First-principles data

1. non-crystalline InGaZnO$_{4}$, Zn atom (bonded to 5 O; 3.67 Å from the defect) at an O vacancy (charge 0; the missing O was bonded to 2 In and 2 Ga; nearest metals In at 1.6 Å, Ga at 2.0 Å, Ga at 2.4 Å, In at 2.6 Å and Zn at 2.9 Å): r²SCAN (remark: such values missed their lab check; a learned potential made the glass) quadrupole coupling C_Q of ⁶⁷Zn 20.4 MHz, field-gradient asymmetry η 0.29
2. SiO$_{2}$ (amorphous, 4.1 surface OH per nm²), surface O atom (bonded to H and Si, and to Ti of the adsorbate; donating an H bond to O; 0.4 Å below the adsorbate-free surface's top heavy atom; one of 2 alike) beside intact adsorbed TiI4, coverage 0.69 per nm²: r2SCAN ΔSCF on r2SCAN+rVV10 geometries (remark: its lab check passed, but had no case like this; one small patch, and a learned potential made the glass; the surface is metastable, as it has a lower form) core-level O 1s binding energy (from the vacuum level of the adsorbate-free surface, calibrated to one measured line) 538.33 eV, core-level O 1s binding-energy shift (relative to the substrate's own line) 0.13 eV, initial-state part of the O 1s shift (relative to the substrate's own line) 0.35 eV, final-state (screening) part of the O 1s shift (relative to the substrate's own line) -0.22 eV